First-principles data

## wurtzite gallium mononitride, Co dopant on a Ga site, charge -1, spin 3/2, about C3v symmetry, nucleus: Ga with 4 N at 1.91 to 1.96 Å, 3.18 Å from the atom with the most spin, mean of 6 alike
PBEsol on HSE06 geometries results
remark: the isotropic part lacks core polarization
Fermi contact term for ⁶⁹Ga: 3.90 MHz
dipolar hyperfine coupling T(⁶⁹Ga) (A∥ = A_iso + 2T): -0.66 MHz